We ran DFT-r2SCAN on a (11-20)-oriented NaAuF2 surface in R-3m and found that its surface energy γ is 0.35 J/m2.
When a (11-2)-oriented Sb2TeS2 surface in P2/c is calculated with r²SCAN+rVV10 (remark: perhaps lowered by a distortion), the surface energy γ is 0.37 J/m2.
We ran DFT-r2SCAN on a (2-1-11)-oriented Co3Se4 surface in P-31m and found that its surface energy γ is 0.75 J/m2.
We ran DFT-r2SCAN on a (101)-oriented BaAl2I8 surface in P-4n2 (remark: perhaps lowered by a distortion) and found that its surface energy γ is 0.13 J/m2.
When the (101) surface of MnAl2 in Immm is calculated with DFT-r2SCAN, the surface energy γ is 1.19 J/m2.
When a (102)-oriented YFe surface in Pnma (without spin polarization) is calculated with DFT-PBEsol, the surface energy γ is 1.52 J/m2.
We ran DFT-r2SCAN on a (100)-oriented HgCoF6 surface in Fm-3m and found that its surface energy γ is 0.25 J/m2.
We ran DFT-r2SCAN on a (210)-oriented CoSe2 surface in Pbca and found that its surface energy γ is 0.60 J/m2.
We ran DFT-r2SCAN on a (11-23)-oriented Cs2IF surface in R-3m and found that its surface energy γ is 0.09 J/m2.
When the (10-11) surface of Na3VO4·3H2O in R3 is calculated with DFT-r2SCAN, the surface energy γ is 0.55 J/m2.
When a (111)-oriented Mn7W2N9 surface in C2 is calculated with DFT-r2SCAN, the surface energy γ is 1.61 J/m2.
When a (101)-oriented chalcopyrite AgGaSe2 surface is calculated with DFT-r2SCAN, the surface energy γ is 0.36 J/m2.
We ran DFT-r2SCAN on a (10-10)-oriented Mn2Fe2Co surface in R3m and found that its surface energy γ is 2.25 J/m2.
When a (11-21)-oriented TaCoB surface in P-62m is calculated with DFT-r2SCAN, the surface energy γ is 3.15 J/m2.
When the (0001) surface of ScGaAl2O6 in R3 is calculated with DFT-r2SCAN, the surface energy γ is 1.45 J/m2.
We ran r²SCAN+U on a (110)-oriented Ni2FeSbO6 surface in Pna21 and found that its surface energy γ is 1.37 J/m2.